Computed values

| Crystal | Symmetry | Method | Result |
|---|---|---|---|
| NiPt2Cu | No. 47 | GGA-PBEsol | density of states within about 0.2 eV of the Fermi level 1.163 states/eV per atom; mean Fermi velocity 2.897 10⁵ m/s; spin polarisation near the Fermi level -46.01 %; shear modulus (Hill average) 85.27 GPa; Young's modulus (Hill average) 228.7 GPa; largest spin moment on one atom 0.784 μB |
| NiAs-type AlAs | No. 194 | r2SCAN meta-GGA | density of states within about 0.2 eV of the Fermi level 0.155 states/eV per atom; mean Fermi velocity 7.128 10⁵ m/s |
| Cu2GaZn3 | P-4m2 | GAM | density of states within about 0.2 eV of the Fermi level 0.369 states/eV per atom |
| AgCu | No. 221 | vdW-DF-cx | density of states within about 0.2 eV of the Fermi level 0.304 states/eV per atom |